Crystal & Symmetry & System & Method & Result \\
\hline
K3SbSe3 & R3m & on the lattice of K3SbTe3 & GGA-PBEsol & lowest optical phonon at the zone centre (negative if imaginary) 40.49 cm⁻¹; mean electronic relative permittivity 4.264; long-wavelength refractive index (mean over directions) 2.065; birefringence (extraordinary less ordinary index) -0.248 \\
Bi1 La1 O8 V2 & I-4m2 & - & PET-MAD-S 1.6+D3(BJ) (machine-learned potential) & energy of mixing from BiVO4 and LaVO4 in the I41/amd structure 10.10 meV/atom \\
Sr5MgS6 & C2/m & - & r2SCAN+D4 & computed band gap 3.00 eV \\
Li1 Pd1 Ti1 Tl1 & F-43m & - & r2SCAN meta-GGA & density 9.344 g/cm³; mean distance to the nearest neighbour 2.763 Å; lattice constant a 6.382 Å; mean distance from the Tl site to its 8 nearest neighbours 2.763 Å \\